DFT results

compound, space group, functional, remark, result
ordered CaMg1.5Zn0.5, "P63/mmc, no. 194", r²SCAN, "metallic, and in good metals electrons carry most of the heat", B/G ratio 1.54; longitudinal sound velocity 5.25 km/s; shear-wave speed cs 3.10 km/s; average sound velocity 3.43 km/s; Debye temperature θD 346 K; minimum lattice thermal conductivity κ_min 0.73 W/(m·K)
MnFePd14, "P4/mmm, no. 123", r²SCAN, -, formation energy per atom -0.15 eV per atom
In2Sn3S7, "P21/m, no. 11", r²SCAN, -, "S 3p electron count per atom (filled states) 4.6; sulfur 3p band centre (filled states only, valence band top at zero) -2.91 eV"
LaSc2Mg, "Immm, no. 71", r²SCAN, -, La 5d PDOS at EF (states/eV/La atom) 0.77; La 4f PDOS at EF (states/eV/La atom) 0.13; Sc 3d PDOS at EF (states/eV/Sc atom) 1.05